β-Si3N4(0001) with 6.0 NH2/nm² and 6.0 NH/nm², band of the symmetric N-H stretch of weakly hydrogen-bonded NH2 bonded to Hf and Si (one mode per cell) at the reacting site after the step N-H* + Hf(NMe2)4 → N-Hf(NMe2)3* + HNMe2, 1.5 nm² cell / r2SCAN+rVV10 (remark: such values missed their lab check in r2SCAN+rVV10; the product may have lower forms; rough for a hydrogen-bonded group) / anharmonic frequency (Morse estimate) 3286 cm⁻¹
α-cristobalite SiO2(101) surface with 4.9 single silanol groups per nm², band of the O-H stretch of weakly hydrogen-bonded OH bonded to Si (the higher in wavenumber of 2 such; 2 modes per cell) at the reacting site after the step Sn-O-H* + HfCl4 → Sn-O-HfCl3* + HCl (earlier: SnCl4 binds at O-H and loses Cl as HCl, then H2O replaces the grafted group's Cl with OH, releasing HCl (three times)), 1.6 nm² cell / r2SCAN+rVV10 (remark: such values missed their lab check in r2SCAN+rVV10; the product may have lower forms; rough for a hydrogen-bonded group) / anharmonic frequency (Morse estimate) 3570 cm⁻¹
a-InGaZnO4 surface at a coverage of 6.9 OH/nm², band of the O-H stretch of hydrogen-bonded OH bonded to Ga and In (one mode per cell) at the reacting site before the step O-SiH3* + H2O → O-SiH2(OH)* + H2 (earlier: SiH3(NiPr2) binds at O-H and loses NiPr2 as HNiPr2), 1.2 nm² cell / r2SCAN+rVV10 (remark: such values missed their lab check in r2SCAN+rVV10; one small patch, and a learned potential made the glass; rough for a hydrogen-bonded group) / anharmonic frequency (Morse estimate) 3123 cm⁻¹
hydroxylated m-HfO2(001) with 7.6 bridging OH/nm², band of the O-H stretch of hydrogen-bonded OH bonded to two Hf (one mode per cell) at the reacting site before the step O-H* + O-MoO2Cl* → (O)2MoO2* + HCl (earlier: MoO2Cl2 binds at O-H and loses Cl as HCl), 1.1 nm² cell / r2SCAN+rVV10 (remark: such values missed their lab check in r2SCAN+rVV10; rough for a hydrogen-bonded group) / anharmonic frequency (Morse estimate) 2708 cm⁻¹